| Crystal | Space group | Case | Method | Remark | Result | experiment |
|---|---|---|---|---|---|---|
| EuMnCl4 | Cmcm | - | PBE | - | E_f -1.7 eV per atom | - |
| AgZn2InS4 | Pc | - | r2SCAN+rVV10 | - | mass density 4.63 g cm⁻³; energy relative to competing phases 9 meV atom⁻¹; cohesive energy 3.44 eV per atom | - |
| KPtTaTe3 | C2/m | treated as non-magnetic | r²SCAN | - | E_f -0.6 eV per atom | - |
| ErGaO3 | Cmcm | - | r²SCAN | - | E_f -3.0 eV per atom | - |
| Ti2Ta4Ni2Si | I4/mcm | - | r²SCAN | - | atomic volume 15 Å³/atom | - |
| La2Pt7 | R-3m | treated as non-magnetic | r²SCAN | - | bulk elastic modulus 177 GPa | - |
| CePtIn4 | Cmcm | - | r²SCAN | - | E_f -0.7 eV per atom | - |
| KSrCl3 | Pnma | - | r2SCAN+rVV10 | - | mass density 2.51 g cm⁻³; energy relative to competing phases 40 meV atom⁻¹; cohesive energy 4.01 eV per atom | - |
| Na2Mg3C6Cl8 | P-3m1 | - | r2SCAN+rVV10 | - | mass density 2.23 g cm⁻³; energy relative to competing phases 22 meV atom⁻¹; cohesive energy 4.88 eV per atom; DOS at the Fermi level 0.00 per eV per atom | - |
| Sc3NbH8 | Pm-3m | - | r²SCAN | - | theoretical electronic band gap 0.0 eV | - |
| CeMg2Ge2 | P-3m1 | - | PBE | - | mass density 4.64 g cm⁻³; energy relative to competing phases -10 meV atom⁻¹; cohesive energy 3.46 eV per atom | - |
| Tc3P | Pnma | - | r²SCAN | - | atomic volume 14 Å³/atom | - |
| NaNi2BeAs | P4/nmm | - | r2SCAN+rVV10 | - | E_f -0.4 eV per atom | - |
| La2CdBi4 | P-4m2 | treated as non-magnetic | r²SCAN | - | atomic volume 33 Å³/atom | - |
| Sc3Be4Ge2 | P-3m1 | - | r²SCAN | - | bulk elastic modulus 97 GPa | - |
| Li3PdSi | P2_13 | - | r2SCAN+rVV10 | - | E_f -0.5 eV per atom | - |
| Co(OH)2 | C2/m | - | r2SCAN+U+rVV10 | - | mass density 3.91 g cm⁻³; energy relative to competing phases -14 meV atom⁻¹ | Co(OH)2 (β, C6 type, P-3m1): density = 3.81 g/cm³ |
| SrAg4Si2 | Cmmm | - | r²SCAN | - | E_f -0.2 eV per atom | - |
| MnPdHg8 | Pm | - | r²SCAN | - | atomic volume 24 Å³/atom | - |
| eulytite-type Bi4Ge3O12 | - | - | an optimally tuned hybrid (PBE-based, with a spin-orbit correction) | - | theoretical direct–fundamental bandgap difference (optimally tuned hybrid functional) 0.05 eV | - |
| CsCu(ClO4)Cl2 | Cmcm | - | r²SCAN | - | atomic volume 22 Å³/atom | - |
| LiMnRuBr6 | C2 | - | r2SCAN+U+rVV10 | - | theoretical electronic band gap 0.3 eV | - |
| SnGeI4F4 | Cmmm | - | r2SCAN+rVV10 | - | atomic volume 27 Å³/atom | - |
| Al2V3Mo7O18 | P1 | - | r2SCAN+U | - | E_f -2.3 eV per atom | - |
| RbNa5P2 | Immm | - | LAK | - | atomic volume 30 Å³/atom | - |
| KPrZr2F12 | R-3m | - | PBE | 4f moments left out | net magnetic moment μ 0.0 μB/atom | - |
| ZnBe2N2 | I4/mmm | - | r²SCAN | - | atomic volume 10 Å³/atom | - |
| CaLaCuO4 | I4mm | - | r²SCAN | - | largest local moment 0.77 μB; Js 0.00 T; magnetic energy difference ΔE = E_other − EFM (lowest-energy other order) -152 meV per magnetic atom | - |
| ZnIn2S4 | Pc | gap: HSE06, wavelength: 589, thickness: 500 | r2SCAN+rVV10 with independent particles and HSE06's gap | - | polarization anisotropy of the absorption onset 0.09 eV; α(589 nm) 0.00 per μm; photovoltaic efficiency limit for an absorber thickness of 500 nm 8.0 %; ε∞ (IPA) 5.54 | ZnIn2S4 (layered): electronic permittivity = 6 (in the basal plane, 300 K, infrared) |
| Sr3CaO4 | Pm-3m | - | r2SCAN+rVV10 | - | mass density 4.69 g cm⁻³; energy relative to competing phases 38 meV atom⁻¹; cohesive energy 5.49 eV per atom | - |
| GdBi(PO4)2 | I-4m2 | - | r²SCAN | - | E_f -2.6 eV per atom | - |
| LuPdPb | F-43m | - | r²SCAN | - | mass density 11.26 g cm⁻³; energy relative to competing phases -16 meV atom⁻¹; cohesive energy 4.48 eV per atom; DOS at the Fermi level 0.84 per eV per atom | - |